Crystal  Space group  System  Functional  Defect formation energy [eV]
monoclinic As2GaIn7P6  No. 6  neutral arsenic-site vacancy (next to 2 Ga and 2 In), 32-atom cell, from the pure elements  r²SCAN  2.9